compound, system, theory, remark, ⁷³Ge principal hyperfine coupling constant of smallest magnitude [MHz], ⁷³Ge principal hyperfine coupling constant of intermediate magnitude [MHz], ⁷³Ge principal hyperfine coupling constant (largest in magnitude) [MHz]
Ge, "point defect Ti_i, at the measured lattice, charge +1, spin 3/2, about Td symmetry, nucleus: Ge with 4 Ge at 2.45 Å, 6.19 Å from the atom with the most spin, mean of 12 alike", HSE06, the isotropic part lacks core polarization, -1.30, -1.31, -1.42
alpha-quartz GeO2, "N_O-N_O complex, charge +1, spin 1/2, about C1 symmetry, nucleus: Ge with 3 O at 1.71 to 1.74 Å and 1 N at 1.92 Å, 2.72 Å from the atom with the most spin", HSE06, the isotropic part lacks core polarization, 6.63, 7.14, 8.04